crystal	case	theory	remark	result
methylated amorphous SiO₂ with 2.8 Si-CH₃/nm² and 1.4 OH/nm² (model of SiOCH)	reaction [C4H12NSi]* + Ru(PhEt)(Et-chd) → [C4H12NSi]Ru(PhEt)* + Et-chd (Ru(PhEt)(Et-chd) = (1-ethyl-1,4-cyclohexadiene)(ethylbenzene)ruthenium) at a full inhibitor layer of bis(dimethylamino)dimethylsilane (bound by SiMe2(NMe2)2 + H* → SiC4H12N* + C2H7N; 0.7 per nm²), 1.45 nm² cell, gas at 10 Pa	transition-state theory on HSE06-D3(BJ)//r²SCAN+rVV10	not checked against measurements; from a constrained structure, not a true saddle; one patch of a glass that a learned potential made; other bonds change too; the slab may have a lower form; with estimated vibrations	log10 of the net rate per site in s⁻¹, ignoring competing reactions (150 °C) -28.8; log10 of the net rate per site in s⁻¹, ignoring competing reactions (250 °C) -23.8; log10 of the net rate per site in s⁻¹, ignoring competing reactions (350 °C) -20.4
a-Si₃N₄ with 4.3 NH₂ and 4.3 NH groups per nm² after chemisorption of Mo(cht)(CO)₃ as Mo(cht)(CO)₂* with loss of CO	reaction Mo(cht)(CO)2* + H2 → MoH(cht)(CO)2* + H* (with that H on an atom that held the fragment), 1.16 nm² cell, gas at 10 Pa	transition-state theory on r²SCAN+rVV10	not checked against measurements; a lower path may exist; its edge-sharing tetrahedra may be unusually reactive; one patch of a glass that a learned potential made; other bonds change too; the adsorbed and transition states count from slightly different forms of the surface; the product can fall back, so it assumes a further step that takes 1 s; the reference surface relaxed to a lower form; the slab has a lower form; with estimated vibrations	log10 of the net rate per site in s⁻¹, ignoring competing reactions (150 °C) -17.8; log10 of the net rate per site in s⁻¹, ignoring competing reactions (250 °C) -16.5; log10 of the net rate per site in s⁻¹, ignoring competing reactions (350 °C) -15.6; log10 of the net rate per site in s⁻¹, ignoring competing reactions (450 °C) -14.9
clean Ru(0001)	reaction RuCp2 → C10H9Ru* + H* (by C-H scission; RuCp2 = bis(cyclopentadienyl)ruthenium) at a full inhibitor layer of 3-hexyne (bound by hexyne → C6H9* + ½ H2; 3.2 per nm²), less one molecule per cell,, 1.57 nm² cell, gas at 10 Pa	transition-state theory on optB88-vdW//r²SCAN+rVV10	not checked against measurements; an unconfirmed saddle; assumes that the H is carried off; with estimated vibrations	log10 of the net rate per site in s⁻¹, ignoring competing reactions (150 °C) -8.4; log10 of the net rate per site in s⁻¹, ignoring competing reactions (250 °C) -6.8; log10 of the net rate per site in s⁻¹, ignoring competing reactions (350 °C) -5.8
amorphous HfO₂ with 6.7 OH/nm²	reaction O-H* + MoO2Br2 → O-MoOBr2(OH)*, 1.19 nm² cell, gas at 10 Pa	transition-state theory on rev-vdW-DF2//r²SCAN+rVV10	this method missed its lab check on sticking probabilities; one patch of a glass that a learned potential made; the product can fall back, so it assumes a further step that takes 1 s	log10 of the net rate per site in s⁻¹, ignoring competing reactions (150 °C) -3.0; log10 of the net rate per site in s⁻¹, ignoring competing reactions (250 °C) -2.9; log10 of the net rate per site in s⁻¹, ignoring competing reactions (350 °C) -4.5; log10 of the net rate per site in s⁻¹, ignoring competing reactions (450 °C) -5.8
amorphous Al2O3 with 7.2 OH per nm²	reaction GeH4 → GeH3* + H* (with the H going to the surface's O), 1.11 nm² cell, gas at 10 Pa	transition-state theory on ωB97M-V//r²SCAN+rVV10	r2SCAN+rVV10 missed its lab check on sticking probabilities; includes a surface proton's move; one patch of a glass that a learned potential made; the product can fall back, so it assumes a further step that takes 1 s; the slab has a lower form; with estimated vibrations	log10 of the net rate per site in s⁻¹, ignoring competing reactions (150 °C) -13.9; log10 of the net rate per site in s⁻¹, ignoring competing reactions (250 °C) -13.2; log10 of the net rate per site in s⁻¹, ignoring competing reactions (350 °C) -13.0; log10 of the net rate per site in s⁻¹, ignoring competing reactions (450 °C) -12.7
pristine TiN(100)	reaction MoO2Cl2 → MoO2Cl* + Cl* at a full inhibitor layer of butylamine (bound by BuNH2 → C4H10N* + ½ H2; 5.6 per nm²), 1.78 nm² cell, gas at 10 Pa	transition-state theory on r²SCAN+rVV10	not checked against measurements; from a constrained structure, not a true saddle; the inhibitors move aside, over an unknown barrier; the rate leaves out the wait in a deeper state, so may be far too fast; the top may be a constrained point on the way into the layer; with estimated vibrations	log10 of the net rate per site in s⁻¹, ignoring competing reactions (250 °C) 2.3; log10 of the net rate per site in s⁻¹, ignoring competing reactions (400 °C) 1.7; log10 of the net rate per site in s⁻¹, ignoring competing reactions (550 °C) 1.4
clean W(110)	reaction [S]* + Ru(tmm)(CO)3 → [S]Ru(tmm)(CO)2* + CO (Ru(tmm)(CO)3 = tricarbonyl(trimethylenemethane)ruthenium) at a full inhibitor layer of butanethiol (bound by BuSH → C4H9* + S* + ½ H2; 2.7 per nm²), 1.48 nm² cell, gas at 10 Pa	transition-state theory on optB88-vdW//r²SCAN+rVV10	not checked against measurements; from a constrained structure, not a true saddle; with estimated vibrations	log10 of the net rate per site in s⁻¹, ignoring competing reactions (150 °C) -6.1; log10 of the net rate per site in s⁻¹, ignoring competing reactions (250 °C) -5.4; log10 of the net rate per site in s⁻¹, ignoring competing reactions (350 °C) -4.9